Computed values

crystal; symmetry; method; mean interlayer distance [Å]
Sn3S2Se4; C2/m, no. 12; r2SCAN+D3(BJ); 6.153
HfVSe4; C2/m, no. 12; PBE+D3(BJ); 5.981
ordered MoTe0.5S1.5; Cm, no. 8; PBE+D3(BJ); 6.333
ordered ScSbS1.5Te1.5; Cm, no. 8; PBE+D3(BJ); 9.561
MoReS2Se2; Cm, no. 8; PBE+D3(BJ); 6.168
W3ReS6Se2; Cm; PBE+D3(BJ); 6.156
NbWSe4; Cm, no. 8; PBE+D3(BJ); 6.217
Sn2PtSSe5; Cm, no. 8; rev-vdW-DF2; 6.022
MgSn5O6; Cm; PBE+D3(BJ); 4.695
ordered AlTe0.25Se0.375S0.375; Cm, no. 8; r2SCAN+D3(BJ); 8.284
ordered Zr0.5Ti0.5Se2; P2/m, no. 10; PBE+D3(BJ); 5.926
As2S3; P21/c, no. 14; PBE+D3(BJ); 4.678
SnSSe; C2/m; PBE+D3(BJ); 5.917
TaW3S8; Cm; PBE+D3(BJ); 5.930
HfSnS2Se2; Pm, no. 6; PBE+D3(BJ); 5.937
SnPt3S2Se6; P2/m; PBE+D3(BJ); 5.165
BiSb5Se2Te7; Cm, no. 8; r2SCAN+D3(BJ); 10.27
ordered BiSbSe0.5Te2.5; Pm, no. 6; PBE+D3(BJ); 9.981
ZrSnS2Se2; Pm; PBE+D3(BJ); 5.925
Sb2S3; C2/m; PBE+D3(BJ); 8.957
TaWS2Te2; Cm, no. 8; r2SCAN+D3(BJ); 6.449
ordered SnS0.6Se1.4; Cm, no. 8; PBE+D3(BJ); 5.971
TaNb2Se6; C2/m; PBE+D3(BJ); 6.102
MnCo2O6; C2/m, no. 12; PBE+D3(BJ); 4.458
Sn3V2O8; C2, no. 5; rev-vdW-DF2; 6.699
As2Se3; C2/m, no. 12; PBE+D3(BJ); 6.566
PbGeS3; P21/c, no. 14; rev-vdW-DF2; 6.991
ZrSnS4; P2/m, no. 10; PBE+D3(BJ); 5.718
NbSnS4; C2/m, no. 12; PBE+D3(BJ); 5.582
ordered Mo0.5W0.5Te2; C2/m, no. 12; rVV10; 7.115
NbSnS3Se; Cm; r2SCAN+D3(BJ); 5.861
TaWS3Se; C2/m, no. 12; PBE+D3(BJ); 6.101